[PBE0-D3(BJ)/SMD//B3LYP-D4] H₃PO₄-facilitated reaction of water with Si(SiH₃)(OH)₂-SiH₃ (a silicon cluster model) that breaks the Si–Si bond in aqueous solution, 3 further explicit waters, etchant at 1 mol/L, direct path with no adduct (remark: this method missed its lab check): Gibbs energy barrier at 25 °C (largest rise from the reactants or any minimum reached first) = 90.0 kJ/mol, log10 of the Eyring rate per bond in s⁻¹ (25 °C, 1 mol/L of etchant) = -3.0
[r2SCAN ΔSCF on r2SCAN+rVV10 geometries] uncovered (110) face of tungsten, Si atom (in F3Si; bonded to 3 F, and to W of the surface) of reacted SiF4 (split into F3Si (on W) and F (on W)), coverage 0.88 per nm² (remark: its lab check passed, but had no case like this; other products may be lower): core-level Si 2p3/2 binding energy (from the Fermi level, calibrated to one measured line) = 101.79 eV
[PBEsol] fcc Au grain boundary (Σ13, symmetric tilt, rotation axis [-111], GB plane (431)) (remark: not checked against measurements; may depend on the cell's size): work of separation = 1.91 J/m²
[LAK on r2SCAN geometries] amorphous In-Ga-Zn oxide (In:Ga:Zn = 3:1:2), Zn atom (bonded to 4 O; 3.42 Å from the defect) at an O vacancy (charge +2; the missing O was bonded to 2 In and 1 Ga; nearest metals In at 2.2 Å, In at 2.5 Å, Ga at 3.0 Å, Ga at 3.1 Å and In at 3.3 Å) (remark: such values missed their lab check; a learned potential made the glass; includes a lasting rearrangement of the glass): quadrupole coupling C_Q of ⁶⁷Zn = 27.0 MHz
[rev-vdW-DF2] SiF₂I/C54-TiSi₂(111) (Si-terminated) (remark: this method missed its lab check): formation energy (against HF(g), SiH4(g), HI(g) and H2(g)) = -4.00 eV
[HSE06] cation-codoped polar orthorhombic ZrO₂ containing In (3.12% of cation sites) and Nb (3.12% of cation sites), stress-free, one quasi-random Zr30InNbO64 cell (remark: not checked against measurements): lattice constant a = 5.271 Å, lattice constant b = 5.053 Å, lattice constant c = 5.082 Å
[transition-state theory on rev-vdW-DF2//r2SCAN+rVV10] amorphous Al₂O₃ with 7.2×10¹⁴ OH/cm², reaction O-[C3H9Si]* + WCl5 → O-WCl4* + [C3H9Si]Cl at a full inhibitor layer of (dimethylamino)trimethylsilane (bound by SiMe3(NMe2) + H* → SiC3H9* + C2H7N; 2.7 per nm²), 1.11 nm² cell, gas at 10 Pa (remark: not checked against measurements; one patch of a glass that a learned potential made; the slab has a lower form; with estimated vibrations): log10 of the rate constant of the reaction from the adsorbed state in s⁻¹ (400 °C) = 1.6
[DD-RSH-CAM] B-Ta₂O₅, Ca on the Ta site (Ca(Ta)): distance from the Ca atom to its nearest neighbour, O (charge -1) = 2.12 Å, displacement of the Ca atom from the lattice site (charge -1) = 0.32 Å, distance from the Ca atom to its nearest neighbour, O (charge -2) = 2.16 Å, displacement of the Ca atom from the lattice site (charge -2) = 0.15 Å, distance from the Ca atom to its nearest neighbour, O (charge -3) = 2.14 Å, displacement of the Ca atom from the lattice site (charge -3) = 0.09 Å
[RPBE] isolated Ru adatom on Cu(100) covered with 0.25 ML of I (remark: not checked against measurements; the added element's arrangement is assumed): hopping diffusion barrier in the easiest direction = 0.726 eV
[r2SCAN ΔSCF on r2SCAN+rVV10 geometries] bare CoSi2(111), ending in a Si-Co-Si trilayer, surface Si atom (bonded to 3 Co and 3 Si, and to O of the adsorbate; 0.1 Å above the adsorbate-free surface's top heavy atom; one of 2 alike) beside intact adsorbed O2, coverage 0.91 per nm² (remark: its lab check passed, but had no case like this; at best metastable, as a reacted form is lower; a bond of the surface opens): core-level Si 2p3/2 binding energy (from the Fermi level, calibrated to one measured line) = 99.37 eV, core-level Si 2p3/2 binding-energy shift (relative to the substrate's own line) = -0.02 eV, initial-state part of the Si 2p3/2 shift (relative to the substrate's own line) = -0.13 eV, final-state (screening) part of the Si 2p3/2 shift (relative to the substrate's own line) = 0.11 eV
[ωB97M-V//ωB97X-D3(BJ)] electron-impact ion-pair formation from gas-phase CFClBr₂ giving CFBr₂⁺ and Cl⁻ (remark: not checked against measurements): thermochemical threshold energy at 0 K = 7.57 eV
[r2SCAN-D4//PBE0-D3(BJ)] the gas-phase reaction P(NMe2)3 + H2O → P(NMe2)2(OH) + HNMe2 (remark: not checked against measurements): reaction enthalpy at 298 K = -20.5 kJ/mol
[r2SCAN+rVV10] aniline adsorbed on fluorinated wurtzite ZnO(10-10), with 11.9 F per nm², coverage 0.75 per nm², intact (remark: not checked against measurements; the surface is metastable, as it has a lower form; a bond of the surface opens): adsorption energy (negative if bound) = -1.33 eV
[rev-vdW-DF2] surface reaction SiCl₃I* → SiCl₃* + I* on the Ni-terminated δ-Ni₂Si(100) surface (axes b < a < c) (remark: this method missed its lab check): activation barrier from the adsorbed reactant = 0.40 eV, energy of the transition state relative to the gas-phase reactant = -0.91 eV
[r2SCAN+rVV10] free-standing (10-11) film of 3 cation layers cut from hexagonal (P-3m1) La2O3, indexed on a 3.9 × 3.9 × 6.1 Å cell, bare (remark: not checked against measurements; the film left that phase as it relaxed, and what it became depends on the search): spacing between cation layers 1 and 2 (counted from the face with the higher vacuum level) = 3.018 Å, spacing between cation layers 2 and 3 (counted from the face with the higher vacuum level) = 3.372 Å
[harmonic transition-state theory on rev-vdW-DF2] the reaction Mo(EtCp)2* → Mo(cyclo[C(CHCH3)CHCHCHCH])(EtCp)* + H* on Mo(110) (remark: this method missed its lab check on barriers): log10 of the forward rate constant in s⁻¹ (200 °C) = 8.2, log10 of the forward rate constant in s⁻¹ (300 °C) = 9.1, log10 of the forward rate constant in s⁻¹ (400 °C) = 9.7, log10 of the backward rate constant in s⁻¹ (300 °C, per site at unit coverages) = 3.7
[scalar-relativistic r2SCAN] neutral Zr atom interacting with a neutral Cd atom in vacuum, lowest electronic state found, positive if the Cd end is positive: dipole moment (1.3 Å apart) = -5.88 D, dipole moment (1.4 Å apart) = -5.78 D, dipole moment (1.5 Å apart) = -5.47 D, dipole moment (1.6 Å apart) = -2.67 D, dipole moment (1.8 Å apart) = -2.23 D, dipole moment (2 Å apart) = -1.68 D
[LAK + Boltzmann transport with a constant mean free path] B2 ScPt in Pm-3m, no. 221, r2SCAN structure (remark: not checked against measurements; the lattice has imaginary phonons at 295 K in one or more functionals): transverse orbital magnetoresistance Δρ/ρ (averaged over three axes, with field times mean free path at 100 T nm) = 0.85 %, transverse orbital magnetoresistance Δρ/ρ (averaged over three axes, with field times mean free path at 1000 T nm) = 17 %, longitudinal orbital magnetoresistance Δρ/ρ (averaged over three axes, with field times mean free path at 100 T nm) = 0.40 %, longitudinal orbital magnetoresistance Δρ/ρ (averaged over three axes, with field times mean free path at 1000 T nm) = 7.8 %
[PBEsol] breithauptite (NiSb) in P63/mmc (remark: not checked against measurements): product ρλ of resistivity and mean free path (constant mean free path, along a) = 9.32 ×10⁻¹⁶ Ω m², product ρλ of resistivity and mean free path (constant mean free path, along c) = 10.2 ×10⁻¹⁶ Ω m², product ρλ of resistivity and mean free path (constant mean free path, averaged over directions) = 9.59 ×10⁻¹⁶ Ω m²
[r2SCAN] H_i defect in amorphous In-Ga-Zn oxide, cation ratio In:Ga:Zn = 1:2:1, charge -1, as a hydroxyl whose O is bonded to Zn at 1.93 Å, Zn at 2.02 Å, with the next O 2.52 Å from H (remark: a learned potential made the glass; this method's wavenumbers just missed their lab check): harmonic O-H stretch wavenumber = 3714 cm-1, O-H bond length = 0.967 Å, Bader charge of H = 0.55 e
[r2SCAN] TaN in P-6m2, no. 187, WC-type structure, in tension along [0001], other stresses relaxed: volume change (at 1% tensile strain) = 0.7 %, volume change (at 2.5% tensile strain) = 1.7 %, volume change (at 5% tensile strain) = 3.4 %, volume change (at 7.5% tensile strain) = 5.3 %, volume change (at 10% tensile strain) = 7.2 %, volume change (at 12.5% tensile strain) = 9.3 %
[RPBE//rev-vdW-DF2] the reaction Ti(CH3)(NH3)Cl3* → Ti(NH3)Cl3* + CH3* on N/Ti-terminated TiN(100): activation barrier from the adsorbed reactant = 1.30 eV
[RPBE ΔSCF on r2SCAN+rVV10 geometries] clean NiSi(010) surface (indexed in Pnma with b as the shortest axis), C atom (in C2H5; bonded to 3 H and C; one of 2 alike) of reacted GaEt3 (split into C2H5Ga (on Ni) and 2 × C2H5 (on Si)), coverage 0.89 per nm² (remark: its lab check passed, but had no case like this; the thin slab distorts; the surface is metastable, as it has a lower form; other products may be lower): core-level C 1s binding energy (from the Fermi level, calibrated to one measured line) = 284.43 eV
[r2SCAN + Boltzmann transport with a constant relaxation time] Li2AuSb in F-43m, r2SCAN structure (remark: this method missed its lab check on Hall coefficients for a constant mean free path; the lattice has imaginary phonons at 295 K in one or more functionals): ordinary weak-field Hall coefficient at 295 K (negative if electron-like) = -7.92 ×10⁻¹⁰ m³/C